compound, case, theory, remark, result
MoI4/Mo(321), -, optB88-vdW//rev-vdW-DF2, "the same calculation in rev-vdW-DF2 missed its lab check on binding energies; some starts fell apart, so it may be short-lived", harmonic free energy of adsorption at 10 Pa (200 °C) -5.21 eV; harmonic free energy of adsorption at 10 Pa (300 °C) -4.92 eV; harmonic free energy of adsorption at 10 Pa (400 °C) -4.62 eV
"AlMe2(OiPr) adsorbed on TiN(111), with a full layer of O in the places of the next N, and H on one O in three", "adsorbed without dissociation, 1.08/nm²", vdW-DF2, "not checked against measurements; an idealized termination; counts from the monomer, though the vapour can be largely dimers; at best metastable, as a reacted form is lower in r2SCAN+rVV10", adsorption energy (negative if bound) -0.62 eV
interstitial hydrogen near the interface between amorphous Al2O3 and the underlying amorphous SiO2, "depth of 3.5 Å in amorphous SiO2 from interface 2, 1 O neighbor(s) in charge state +1, 2 Al neighbor(s) in charge state -1", HSE, one site in one model; shallow levels aren't counted; its depth differs with its charge, stable charge with the Fermi level at the VBM of amorphous Al2O3 1 e; stable charge with the Fermi level at the CBM of amorphous Al2O3 -1 e
pair of neutral Se and Ir atoms in vacuum, lowest-energy electronic solution found, scalar-relativistic r2SCAN, -, energy of the next electron configuration found above the lowest (0.4 Å apart) 0.67 eV; energy of the next electron configuration found above the lowest (1 Å apart) 0.82 eV; energy of the next electron configuration found above the lowest (1.1 Å apart) 0.29 eV; energy of the next electron configuration found above the lowest (1.2 Å apart) 0.84 eV; energy of the next electron configuration found above the lowest (1.6 Å apart) 0.95 eV; energy of the next electron configuration found above the lowest (1.8 Å apart) 0.16 eV